[r2SCAN] interstitial H near the interface of amorphous Al2O3 on amorphous SiO2, 3.6 Å into the amorphous SiO2 from interface 2, bonded to 1 O at charge +1, bonded to 1 Si at charge -1 (remark: one site in one model; the same calculation in HSE06 missed its lab check): +1/-1 CTL referenced to the VBM of amorphous Al2O3 = 3.18 eV